DFT results

Sr2AlRuO6 [Fm-3m] by r2SCAN+rVV10 => E_form -2.69 eV per atom
K3BP2 [R-3m] by r2SCAN+rVV10 => E_form -0.52 eV per atom
CsCaAlF6 [F-43m] by HSE06 => E_form -3.63 eV per atom
Mg3VO4 [Cmmm] by r²SCAN => E_form -2.78 eV per atom
Y3AgRh2Te4 [I-42d] by r2SCAN+rVV10 => E_form -1.11 eV per atom
KGa2 [Imma] by r²SCAN => E_form -0.13 eV per atom
Ruddlesden–Popper LiLaTiO4 by PBE => E_form -3.05 eV per atom
CsMnI3 [P63/mmc] by r2SCAN+rVV10 => E_form -1.24 eV per atom
Sc2CS [R-3m] by r2SCAN+rVV10 => E_form -1.58 eV per atom
CrSO3 [Pnma] by PBE => E_form -1.18 eV per atom
K2CoPd2S4 [Fmmm] by r²SCAN => E_form -0.82 eV per atom
SiO2 [I-4] by PBE => E_form -2.68 eV per atom [experiment: SiO2 (alpha quartz, P3121): formation enthalpy = -910.94 kJ/mol]